Calculated properties

| crystal | case | functional | remark | result |
|---|---|---|---|---|
| clean (110) surface of tungsten | reaction MoO2Br2 → MoO2Br* + Br* at a full inhibitor layer of bis(dimethylamino)dimethylsilane (bound by SiMe2(NMe2)2 → SiC4H12N* + C2H6N*; 1.3 per nm²), simulation cell cross-section 1.48 nm² | r²SCAN+rVV10 | not checked against measurements; a lower path may exist; from a constrained structure, not a true saddle; the inhibitors move aside, over an unknown barrier; the top may be a constrained point on the way into the layer | apparent barrier (transition state vs. separated reactants) -0.69 eV; shift of the transition-state energy by the inhibitor, inhibited less uninhibited surface, each at its best site 4.87 eV |
| amorphous Si$_3$N$_4$ surface with 4.3 NH$_2$ nm⁻² and 4.3 NH nm⁻² | reaction N-H* + HfCl4 → N-HfCl3* + HCl at a full inhibitor layer of octylphosphonic acid (bound by OctPO3H2 + NH2* → PC8H18O3* + NH3; 4.3 per nm²), simulation cell cross-section 1.16 nm² | r²SCAN+rVV10 | not checked against measurements; from a constrained structure, not a true saddle; its edge-sharing tetrahedra may be unusually reactive; one patch of a glass that a learned potential made; the slab has a lower form | apparent barrier (transition state vs. separated reactants) 3.25 eV; barrier height measured from the adsorbed state 3.68 eV; shift of the transition-state energy by the inhibitor, inhibited less uninhibited surface, each at its best site 4.54 eV |